[hybrid DFT (HSE06)] Si dangling bond (backed by three N) near the interface of SiO2 on Si3N4, 6.8 Å into the amorphous Si3N4 from interface 1, Fermi level at the VBM of amorphous Si3N4, against H2 molecules (remark: one site in one model; a nearby site is lower; a lower state of another sort isn't counted; not checked against measurements): defect formation energy at charge 0, measured from the H-passivated configuration of the site = 1.52 eV
[hybrid DFT (HSE06)] three-Ga-backed N dangling-bond trap near the Al₂O₃-on-GaN(0001) interface, in GaN, 1.2 Å from interface 2 (Al₂O₃ on N-face GaN(000-1)), EF at the GaN VBM, referenced to molecular H₂ (remark: one site in one model; not checked against measurements): defect formation energy at charge 0, measured from the H-passivated configuration of the site = 2.54 eV, defect formation energy at charge -1, measured from the H-passivated configuration of the site = 3.82 eV
[DFT (r2SCAN)] a Ge dangling bond (backed by two Si and one Ge) near the interface of SiO2 on relaxed Si0.25Ge0.75(001), 1.4 Å into the Si0.25Ge0.75 from interface 1, Fermi level at the VBM of Si0.25Ge0.75, against H2 molecules (remark: one site in one model; not checked against measurements): defect formation energy at charge +1, measured from the H-passivated configuration of the site = 1.05 eV, defect formation energy at charge 0, measured from the H-passivated configuration of the site = 0.77 eV, defect formation energy at charge -1, measured from the H-passivated configuration of the site = 1.05 eV
[hybrid DFT (HSE06)] •Si≡Si_2Ge defect in the near-interface region of nitrided SiO₂ on Si-lattice-matched strained Si₀.₇₅Ge₀.₂₅(110), 1.0 Å into the Si0.75Ge0.25 from interface 2, Fermi level at the VBM of Si0.75Ge0.25, against H2 molecules (remark: one site in one model; not checked against measurements): defect formation energy at charge +1, measured from the H-passivated configuration of the site = 1.29 eV, defect formation energy at charge 0, measured from the H-passivated configuration of the site = 1.16 eV, defect formation energy at charge -1, measured from the H-passivated configuration of the site = 1.81 eV
[HSE06+D3(BJ)] Hf3≡O• dangling bond near the a-HfO₂/1L MoS₂ interface, 1.5 Å into the amorphous HfO2 from interface 2, Fermi level at the VBM of monolayer MoS2, against H2 molecules (remark: one site in one model; the defect moves or rebonds away from this site; not checked against measurements): defect formation energy at charge +1, measured from the H-passivated configuration of the site = 1.91 eV
[hybrid DFT (HSE06)] a Si dangling bond (backed by one Ge, one O and one Si) near the interface of SiO2 on Si0.5Ge0.5(001) strained to Si, 0.7 Å into the Si0.5Ge0.5 from interface 2, Fermi level at the VBM of Si0.5Ge0.5, against H2 molecules (remark: one site in one model; not checked against measurements): defect formation energy at charge +1, measured from the H-passivated configuration of the site = 0.94 eV, defect formation energy at charge 0, measured from the H-passivated configuration of the site = 1.05 eV, defect formation energy at charge -1, measured from the H-passivated configuration of the site = 1.91 eV
[DFT (r2SCAN)] unsaturated Si bond on an Si atom bonded to one Ge, one O and one Si near the interface of HfO₂/SiO₂ on Si₀.₅Ge₀.₅(001) with the in-plane lattice constant of Si, 0.4 Å into the Si0.5Ge0.5 from interface 4, the lower (001) face of Si0.5Ge0.5 against SiO2, Fermi level at the VBM of Si0.5Ge0.5, against H2 molecules (remark: one site in one model; not checked against measurements): defect formation energy at charge +1, measured from the H-passivated configuration of the site = 1.71 eV, defect formation energy at charge 0, measured from the H-passivated configuration of the site = 1.32 eV, defect formation energy at charge -1, measured from the H-passivated configuration of the site = 1.62 eV
[DFT (r2SCAN)] dangling bond on an N atom bonded to two Si, near Si₃N₄/polar-GaN interfaces, 3.3 Å into the amorphous Si3N4 from interface 1, the Ga face, (0001), of GaN against Si3N4, Fermi level at the VBM of GaN, against H2 molecules (remark: one site in one model; the defect moves or rebonds away from this site; not checked against measurements): defect formation energy at charge -1, measured from the H-passivated configuration of the site = 3.45 eV
[hybrid DFT (HSE06)] unsaturated bond on a Ga atom bonded to three As atoms, close to the interface of HfO₂ on GaAs(110), 0.9 Å into the GaAs from interface 1, the upper (110) face of GaAs against HfO2, Fermi level at the VBM of GaAs, against H2 molecules (remark: one site in one model; not checked against measurements): defect formation energy at charge +1, measured from the H-passivated configuration of the site = -0.20 eV, defect formation energy at charge 0, measured from the H-passivated configuration of the site = 0.83 eV, defect formation energy at charge -1, measured from the H-passivated configuration of the site = 1.91 eV
[HISS] As DB (backed by 2 Ga + 1 In) near the Al₂O₃/In₀.₅Ga₀.₅As(110) interface, 1.0 Å into the In0.5Ga0.5As from interface 2, the lower (110) face of In0.5Ga0.5As against Al2O3, Fermi level at the VBM of In0.5Ga0.5As, against H2 molecules (remark: one site in one model; not checked against measurements): defect formation energy at charge 0, measured from the H-passivated configuration of the site = 0.28 eV, defect formation energy at charge -1, measured from the H-passivated configuration of the site = 0.29 eV
[hybrid DFT (HSE06)] a Ge dangling bond (backed by three Ge) near the interface of GeO2 on Ge(001), 1.5 Å into the Ge from interface 2, Fermi level at the VBM of Ge, against H2 molecules (remark: one site in one model; not checked against measurements): defect formation energy at charge +1, measured from the H-passivated configuration of the site = 1.31 eV, defect formation energy at charge 0, measured from the H-passivated configuration of the site = 0.81 eV, defect formation energy at charge -1, measured from the H-passivated configuration of the site = 0.83 eV
[hybrid DFT (HSE06)] a Si dangling bond (backed by three Si) near the interface of La-doped HfO2/SiO2 on Si(001), 0.7 Å into the Si from interface 4, the lower (001) face of Si against SiO2, Fermi level at the VBM of Si, against H2 molecules (remark: one site in one model; not checked against measurements): defect formation energy at charge +1, measured from the H-passivated configuration of the site = 0.78 eV, defect formation energy at charge 0, measured from the H-passivated configuration of the site = 0.92 eV, defect formation energy at charge -1, measured from the H-passivated configuration of the site = 1.97 eV
[hybrid DFT (HSE06)] •Si≡O_3 centre near the Si(001)/SiO₂ interface (model 4), 3.8 Å into the a-SiO₂ layer from interface 1, EF at EV(Si), reference: H₂ molecules (remark: one site in one model; not checked against measurements): defect formation energy at charge +1, measured from the H-passivated configuration of the site = 0.74 eV, defect formation energy at charge 0, measured from the H-passivated configuration of the site = 2.00 eV, defect formation energy at charge -1, measured from the H-passivated configuration of the site = 4.09 eV
[HISS] carbon dangling bond back-bonded to three silicon atoms near the interface of SiO₂ on the polar basal faces of 4H-SiC (model #2), 0.9 Å into the 4H-SiC from interface 2, the C face, (000-1), of 4H-SiC against SiO2, Fermi level at the VBM of 4H-SiC, against H2 molecules (remark: one site in one model; not checked against measurements): defect formation energy at charge +1, measured from the H-passivated configuration of the site = 2.49 eV, defect formation energy at charge 0, measured from the H-passivated configuration of the site = 2.28 eV, defect formation energy at charge -1, measured from the H-passivated configuration of the site = 4.48 eV
[r2SCAN+rVV10] O dangling bond (one Si back-bond) near the a-SiO₂/1L-MoS₂ interface, 0.5 Å into the amorphous SiO2 from interface 1, Fermi level at the VBM of monolayer MoS2, against H2 molecules (remark: one site in one model; not checked against measurements): defect formation energy at charge -1, measured from the H-passivated configuration of the site = 3.26 eV
[HISS] N DB with two Si back bonds near the Si₃N₄/(111) Si interface, 0.8 Å into the a-Si₃N₄ layer from interface 1, EF at EV(Si), reference: H₂ molecules (remark: one site in one model; not checked against measurements): defect formation energy at charge 0, measured from the H-passivated configuration of the site = 2.38 eV, defect formation energy at charge -1, measured from the H-passivated configuration of the site = 2.67 eV